Simulation summary

* VPt2Al3 (space group No. 166): r2SCAN volumetric mass density 9.43 g/cm³, energy relative to competing phases 17 meV per atom, cohesive energy of the solid 5.38 eV/atom, D(EF) 0.31 per eV per atom
* Li3In2Se4F (space group Cm): r2SCAN atomic volume 23.4 A^3/atom
* rock-salt PbSe (space group Fm-3m): G0W0 from HSE06 with spin-orbit coupling signed inversion gap at the G0W0 level (negative when bands are inverted) 0.36 eV, class margin from G₀W₀ quasiparticle energies 0.36 eV, lasting inversion energy E_inv at the G_0W_0 level 0.36 eV
* Ag4AlVO6 (space group Pmn21): r2SCAN volumetric mass density 5.83 g/cm³, energy relative to competing phases 122 meV per atom
* Cu4MgRh3O8 (space group No. 166): r2SCAN (remark: the magnetic order is undecided) net magnetic moment μ 0.06 μB/atom
* B2O3 (space group No. 9): r2SCAN volumetric mass density 3.22 g/cm³, energy relative to competing phases 88 meV per atom, cohesive energy of the solid 6.64 eV/atom; vs lab value: B2O3 (amorphous): density = 1.84 g/cm³ (glass, relative density); B2O3 (phase not stated): cohesive energy = 6.467 eV per atom (heats of formation)
* Cu3Ga2P4 (space group No. 6): r2SCAN+rVV10 calculated Eg 0.00 eV
* SrZnSn5 (space group No. 9): r2SCAN enthalpy of formation -0.22 eV/atom
* Sc2Ti3IrO12 (space group No. 150): r2SCAN+U enthalpy of formation -2.90 eV/atom
* YTiBO5 (space group No. 2), no spin: r2SCAN atomic volume 10.3 A^3/atom
* Hg2Zn3O5 (space group Pc): r2SCAN+rVV10 atomic volume 13.2 A^3/atom
* Cr2SiO4 (space group Fddd): HSE06 enthalpy of formation -2.35 eV/atom
* Gd3TiO6 (space group No. 1): r2SCAN+U volumetric mass density 7.59 g/cm³
* InZrSbO6 (space group P321): r2SCAN+rVV10 atomic volume 12.4 A^3/atom
* CaGa5Si3 (space group P21/m): r2SCAN atomic volume 20.4 A^3/atom
* SrVN2 (space group No. 129): r2SCAN volumetric mass density 4.99 g/cm³, energy relative to competing phases 97 meV per atom, cohesive energy of the solid 5.27 eV/atom
* SrTiC (space group No. 11): r2SCAN volumetric mass density 3.23 g/cm³, cohesive energy of the solid 5.27 eV/atom, D(EF) 0.36 per eV per atom
* Au2RuS8 (space group No. 2): optB86b-vdW enthalpy of formation -0.12 eV/atom
* BiRhRuO6 (space group P312): r2SCAN+rVV10 atomic volume 12.3 A^3/atom
* Ti4SiN3 (space group No. 194): r2SCAN atomic volume 10.9 A^3/atom
* CdGaAsS (space group No. 160): HSE06 calculated smallest valence-to-conduction band separation at the same k-point 1.39 eV, calculated energy gap including spin-orbit interaction 1.29 eV
* pyrochlore Y2V2O7: r2SCAN+U highest magnetic moment on any atom 0.85 μ_B, saturation magnetisation μ_0M_s 0.19 T, E(lowest non-FM order) − E(FM) 6 meV per magnetic atom
* Ta19Ir18Cu3 (space group No. 123): r2SCAN G-modulus 111 GPa, elastic modulus (E) 293 GPa
* Ga2TaTe5 (space group No. 11): r2SCAN+rVV10 volumetric mass density 6.53 g/cm³, energy relative to competing phases 45 meV per atom, cohesive energy of the solid 3.72 eV/atom, D(EF) 0.14 per eV per atom